Simulation summary

RPBE on rescaled r²SCAN geometries gives a free-standing 0.85 nm diameter [100] nanowire of TiAl [P4/mmm] (indices of the four-atom cell, 14 atoms per repeat, as Al7Ti7, 300 K, current along the wire) (remark: not checked against measurements; another spin state competes) a ballistic conductance of 2.55 G₀, a ballistic conductance per unit area of 0.342 ×10¹⁵ S/m², a ballistic G/A as a fraction of the bulk value of 0.403, a σ/σ_bulk in the constant relaxation time approximation with τ = τ_bulk of 0.225 and a majority-spin ballistic conductance fraction G_maj/(G_maj + G_min) of 52 %.

scalar-relativistic ωB97M-V predicts that an isolated pair of neutral Zr and Pt atoms (lowest electronic state found, classical scattering by the repulsive part of the potential, by centre-of-mass energy) (remark: not checked against measurements) has a MTCS at 100 eV of 4.92 Å², a MTCS at 300 eV of 3.32 Å², a MTCS at 1000 eV of 1.96 Å² and a MTCS at 3000 eV of 1.09 Å².

rev-vdW-DF2//r²SCAN+rVV10 gives the reaction Ru(CO)3(tmm·H)* + H2 → RuH(CO)3* + tmm·H2 on amorphous Al2O3 with 7.2 OH per nm², carrying the product of O-H* + Ru(tmm)(CO)3 → O-Ru(CO)3(tmm·H)* (1.11 nm² cell) (remark: not checked against measurements; one patch of a glass that a learned potential made; the precursor's own reaction is doubtful; the slab has a lower form) an activation barrier from the adsorbed state of 1.42 eV, an ETS − E(separated reactants) of 1.30 eV, a ΔE_rxn (separated reactants → adsorbed products) of -0.42 eV, a reaction energy including product desorption, relative to the separated reactants of 1.06 eV, a reaction energy from the separated reactants to the separated products, with the surface annealed of -0.53 eV and an energy required to desorb the gaseous product of 1.48 eV.

rev-vdW-DF2 predicts that free-standing pristine monolayer 1H-TaS2 has an in-plane lattice constant of 3.323 Å.

LAK on r²SCAN geometries predicts that a Zn atom (bonded to 4 O; 3.56 Å from the defect) at interstitial H (charge +1; as a hydroxyl; nearest metals In at 2.6 Å, Zn at 2.6 Å, Ga at 2.7 Å, In at 2.8 Å and Zn at 2.8 Å) in amorphous InGaZnO4 with a low mass density of 5.24 g cm⁻³ (remark: such values missed their lab check; a learned potential made the glass) has a ⁶⁷Zn quadrupolar coupling constant C_Q of 27.2 MHz.

r²SCAN+rVV10 predicts that gallium- and fluorine-doped tetragonal Hf0.5Zr0.5O2 (space group P42/nmc) with Ga on 3.12% of the cation sites and F on 1.56% of the anion sites (zero stress, one Zr16Hf15GaO63F special quasirandom structure (SQS)) has an effective coordination number (ECN) of Ga of 4.0, an average bond length lav of Ga of 1.885 angstrom, an effective coordination number (ECN) of Hf of 6.4, an average bond length lav of Hf of 2.130 angstrom, an effective coordination number (ECN) of Zr of 6.6 and an average bond length lav of Zr of 2.148 angstrom.

DFT-HSE06 gives TiAl2 [I41/amd] (r2SCAN structure) a ballistic-limit conductance per cross-sectional area, current crossing the (001) plane of 0.261 ×10¹⁵ S/m², a ballistic-limit conductance per cross-sectional area, current crossing the (100) plane of 0.390 ×10¹⁵ S/m², a ballistic-limit conductance per cross-sectional area, current crossing the (110) plane of 0.396 ×10¹⁵ S/m², a ballistic-limit conductance per cross-sectional area, current crossing the (101) plane of 0.387 ×10¹⁵ S/m² and a ballistic-limit conductance per cross-sectional area, current crossing the (111) plane of 0.395 ×10¹⁵ S/m².

transition-state theory on optB88-vdW//r²SCAN+rVV10 predicts that the reaction MoOF4 → MoOF3* + F* (opening one of the surface's Si-O bonds) on amorphous SiO2 with 4.1 OH per nm² (1.45 nm² cell, gas at 10 Pa) (remark: r2SCAN+rVV10 missed its lab check on sticking probabilities; one patch of a glass that a learned potential made; the product can fall back, so it assumes a further step that takes 1 s; the slab has a lower form; with estimated vibrations) has a log10 of the net turnover frequency in s⁻¹ at 150 °C, neglecting competing reactions of 1.7, a log10 of the net turnover frequency in s⁻¹ at 250 °C, neglecting competing reactions of -0.2, a log10 of the net turnover frequency in s⁻¹ at 350 °C, neglecting competing reactions of -2.4 and a log10 of the net turnover frequency in s⁻¹ at 450 °C, neglecting competing reactions of -4.0.

PBEsol + dilute-defect thermodynamics with r²SCAN vibrations predicts that a Si interstitial in ZrSi [Cmcm] (lowest-energy non-dumbbell interstitial found, in an open site) (remark: not checked against measurements) has a log10 ceq (per lattice site) at 400 °C, stoichiometric composition of -30.8, a lg cd at thermal equilibrium, 400 °C, +0.2 at.% Si off stoichiometry, cd per lattice site of -22.0 and a lg cd at thermal equilibrium, 400 °C, +0.2 at.% Zr off stoichiometry, cd per lattice site of -46.1.

rev-vdW-DF2 on r²SCAN+rVV10 geometries predicts that the reaction Hf-O + NH3 → Hf-NH2 + H-O of one molecule with one Hf-O bond in vitreous HfO2 (for the bond that gave the lowest TS in the search) (remark: barely checked against measurements; a learned potential made the glass; probably about 0.2 eV too low, to judge by coupled cluster on molecules; the search is unsure in glasses with a metal; the attacked bond doesn't fully break; includes the molecule's move from another atom, where it may react more easily) has a barrier height from the molecule's lowest-energy configuration adjacent to the bond of 0.72 eV.

RPBE//rev-vdW-DF2 predicts that the reaction Ti(NH3)CpCl3* → Ti(NH3)CpCl2* + Cl* on N/Ti-terminated TiN(100) (remark: the top lies below the separated reactants or products) has an intrinsic activation energy of the surface step, from the adsorbed reactant of 0.34 eV.

r²SCAN+rVV10 gives vacancy-compensated Fe-doped Pca2₁ Hf0.5Zr0.5O2, Fe on 6.25% of cation sites and vacancies on 1.56% of O sites (fully relaxed (zero stress), one Hf15Zr15Fe2O63 SQS realization, single ferroelectric domain, Voigt axes 1 ∥ long lattice vector and 3 ∥ P counted from fluorite) a clamped-ion term e33^(0) of 0.61 C/m2, an internal-strain contribution to the piezoelectric constant e33 of -2.36 C/m2 and a C33 at fixed internal atomic coordinates of 434 GPa.